DFT results

Crystal & Space group & Functional & Remark & Result & measured \\
\hline
MgNiIr4Zn2 & Pmm2 & DFT-r2SCAN & - & energy of formation -0.2 eV per atom & - \\
Ru$_{3}$Si$_{4}$ & I4$_{1}$22, tetragonal & DFT-r2SCAN & - & density 6.77 g/cm³; energy above competing phases 227 meV/atom; cohesive energy 5.77 eV/atom; states at Fermi level 0.55 per eV per atom & - \\
Ti$_{10}$Hg$_{7}$N$_{6}$ & P$\bar{6}$m2, hexagonal & DFT-r2SCAN & - & net moment 0.0 μB per atom & - \\
jeppeite (potassium hexatitanate) & - & DFT-r2SCAN & - & density 3.57 g/cm³; energy above competing phases -21 meV/atom; cohesive energy 6.38 eV/atom & density = 3.3 g/cm³ (single crystal, whisker) \\
InGe$_{6}$Se$_{8}$ & R$\bar{3}$, rhombohedral & r2SCAN+rVV10 & - & density 5.19 g/cm³; energy above competing phases 117 meV/atom; cohesive energy 3.46 eV/atom; states at Fermi level 0.38 per eV per atom & - \\
Li$_{2}$H$_{4}$TeO$_{6}$ & C2/m, monoclinic & DFT-HSE06 & - & calculated least direct gap 5.37 eV & - \\
Ta8Ir8Cu3Ga3Sn5 & R3m & DFT-r2SCAN & - & volume 17 Å³ per atom & - \\
(10$\bar{1}$0) Ti$_{3}$Si surface & P6$_{3}$/mmc, hexagonal & DFT-r2SCAN & - & work function 4.0 eV & - \\
boron thiophosphate (BPS$_{4}$) & I$\bar{4}$, tetragonal & r2SCAN+rVV10 & - & net moment 0.0 μB per atom & - \\
Y$_{3}$ThN$_{4}$ & R$\bar{3}$m, rhombohedral & r2SCAN+rVV10 & - & surface energy of the lowest termination of the easiest face 1.27 J/m²; work function of the lowest termination of the easiest face 2.04 eV & - \\
(42$\bar{3}$) Zr$_{10}$C$_{9}$ surface & C2/c, monoclinic & DFT-r2SCAN & - & surface energy 1.8 J/m² & - \\
MgHfZrCN$_{2}$ & P3m1, trigonal & DFT-r2SCAN & - & volume 12 Å³ per atom & - \\
Ra$_{2}$InSb$_{2}$F & P2$_{1}$2$_{1}$2$_{1}$, orthorhombic & r2SCAN+rVV10 & - & energy above competing phases -39 meV/atom & - \\
BaAgCuSe$_{2}$ & Pnma, orthorhombic & DFT-HSE06 & - & calculated band gap 1.1 eV & - \\
RbY$_{7}$Te$_{20}$ & Cmcm, orthorhombic & DFT-PBEsol & - & density 5.95 g/cm³; energy above competing phases 4 meV/atom; states at Fermi level 0.14 per eV per atom & - \\
K2SnCl4 & Cc & DFT-r2SCAN & - & net moment 0.0 μB per atom & - \\
SrTiF6 & P42/mcm & DFT-r2SCAN & - & volume 14 Å³ per atom & - \\
Zn$_{8}$Sb$_{15}$IF$_{64}$ & Cm, monoclinic & rev-vdW-DF2 & - & density 4.68 g/cm³; energy above competing phases 38 meV/atom & - \\
MgCd2ZnGe4N8 & Pc & HSE06+D3 & - & energy of formation -0.3 eV per atom & - \\
Al$_{4}$SiO$_{8}$ & C2/m, monoclinic & DFT-r2SCAN & - & shear modulus 119 GPa; Young's modulus 300 GPa & - \\
(100) AlSnF$_{7}$ surface & Imma, orthorhombic & DFT-r2SCAN & - & adsorption energy of CO by the try's functional -0.42 eV; length of the adsorbed CO's bond 1.117 Å & - \\
NaSmS$_{2}$ & I4$_{1}$/amd, tetragonal & r2SCAN+rVV10 & 4f levels left out & calculated least direct gap 2.32 eV & - \\
AgAuScInO4 & R3m & r2SCAN+rVV10 & - & net moment 0.0 μB per atom & - \\
CuCdBeGaTe$_{4}$ & I$\bar{4}$, tetragonal & DFT-r2SCAN & - & binding energy of a hydrogen-like donor 27.9 meV; orbital radius of a hydrogen-like donor 22.5 Å; static permittivity that screens a point charge 11.3 & - \\